## reaction Ru(EtCp)(dmpd)* → Ru(cyclo[C(CHCH3)CHCHCHCH])(dmpd)* + H* on Ru(10-11), dmpd: 2,4-dimethylpentadienyl
rev-vdW-DF2 results
remark: this method puts whole depositions too far uphill; close to its periodic image, so may depend on the cell's size
reaction energy (each species adsorbed separately): -3.06 eV

## the reaction SiH2F2* → SiH2F* + F* on Mo(321)
RPBE//rev-vdW-DF2 results
remark: not checked against measurements
reaction energy (each species adsorbed separately): -1.13 eV